Calculated properties

gas-phase reaction Ta((CH3)3CN)(N(CH3)2)3 → TaH((CH3)3CN)(N(CH3)2)2 + CH3NCH2 | r2SCAN-D4//PBE0-D3(BJ) (remark: not checked against measurements) | reaction enthalpy Δ_rH at T = 298 K: 190.1 kJ/mol
gas-phase reaction TiCpCl3 → TiCl3 + Cp | ωB97M-V//PBE0-D3(BJ) (remark: not checked against measurements; unsure, as CCSD(T) disagrees) | reaction enthalpy Δ_rH at T = 298 K: 289.5 kJ/mol
gas-phase reaction C6H5NH2 + cyclo[OSiH2OSiH2OSiH2] → C6H5NHSiH2OSiH2OSiH2OH, second reactant: a molecular model of a siloxane ring of three Si; surface modeled: silica | PW6B95-D3(BJ)//ωB97X-D3(BJ) (remark: not checked against measurements) | enthalpy change of the reaction at 298 K: 6.2 kJ/mol
gas-phase ligand exchange Nb((CH3)3CN)(N(CH3)2)3 + AlCl3 → Nb((CH3)3CN)(N(CH3)2)2Cl + Al(N(CH3)2)Cl2 | ωB97M-V//ωB97X-D3(BJ) (remark: not checked against measurements) | enthalpy change of the reaction at 298 K: -47.9 kJ/mol | reaction free energy ΔG at 100 °C and 1 bar: -53.2 kJ/mol | reaction free energy ΔG at 200 °C and 1 bar: -54.5 kJ/mol | reaction free energy ΔG at 300 °C and 1 bar: -55.8 kJ/mol | reaction free energy ΔG at 400 °C and 1 bar: -57.0 kJ/mol
gas-phase reaction BH2N(C(CH3)(NCH(CH3)2))(CH(CH3)2) → BH2N(C(CH3)(NCH(CH3)2))(CHCH3) + CH3 | RPBE//PBE0-D3(BJ) (remark: not checked against measurements) | reaction enthalpy Δ_rH at T = 298 K: 262.1 kJ/mol
RuCl2(CO)3 + SiH4 → Ru(SiH3)Cl(CO)3 + HCl (silylation, gas phase) | PW6B95-D3(BJ)//ωB97X-D3(BJ) (remark: not checked against measurements) | enthalpy change of the reaction at 298 K: -34.3 kJ/mol
the gas-phase reaction SnH3(NEt2) → SnH4 + EtN=CHMe | CCSD(T)//PBE0-D3(BJ) (remark: not checked against measurements) | reaction enthalpy ΔH_r at T = 298 K: 59.3 kJ/mol
SiH2I2 + SiH2 → SiH2ISiH2I (insertion, gas phase) | r2SCAN-D4//ωB97X-D3(BJ) | enthalpy change of the reaction at 298 K: -258.1 kJ/mol